With r²SCAN, we obtain for $\mathrm{Al_{i}}$ in Mo$_{3}$Zn$_{3}$N (space group Fd-3m, #227) a net spin moment change of the simulation cell after inserting one aluminum atom of 0.00 Bohr magnetons.
With r²SCAN, we obtain for $\mathrm{Al_{i}}$ in ZnZr$_{8}$N$_{4}$ (space group I4/m, #87) a net spin moment change of the simulation cell after inserting one aluminum atom of 0.00 Bohr magnetons.
Calculations on $\mathrm{Al_{i}}$ in Ti$_{6}$CO$_{2}$ (space group P-31m, #162) with r²SCAN yield a net spin moment change of the simulation cell after inserting one aluminum atom of 0.00 Bohr magnetons.
Calculations on $\mathrm{Al_{i}}$ in Ni$_{7}$Pt$_{3}$ (space group Pmm2, #25) with r²SCAN yield a net spin moment change of the simulation cell after inserting one aluminum atom of -0.71 Bohr magnetons.
Calculations on $\mathrm{Al_{i}}$ in HoY$_{3}$Fe$_{4}$Ge$_{8}$O$_{28}$ (space group P1, #1) with r²SCAN+U (remark: 4f moments left out) yield a net spin moment change of the simulation cell after inserting one aluminum atom of 1 Bohr magnetons.
Calculations on $\mathrm{Al_{i}}$ in thortveitite-type Sc$_{2}$Ge$_{2}$O$_{7}$ (space group C2/m, #12) with r²SCAN yield a net spin moment change of the simulation cell after inserting one aluminum atom of 1 Bohr magnetons.
Calculations on $\mathrm{Al_{i}}$ in Ti$_{4}$GeN$_{2}$ (space group Cmcm, #63) with r²SCAN yield a net spin moment change of the simulation cell after inserting one aluminum atom of 0.00 Bohr magnetons.
Calculations on interstitial Al in Ni4GeSi3 (space group P21/m) with r²SCAN yield a net spin moment change of the simulation cell after inserting one aluminum atom of 0.00 Bohr magnetons.
With r²SCAN, we obtain for $\mathrm{Al_{i}}$ in Mn$_{5}$GeSi$_{2}$ (space group Amm2, #38) a net spin moment change of the simulation cell after inserting one aluminum atom of -1.6 Bohr magnetons.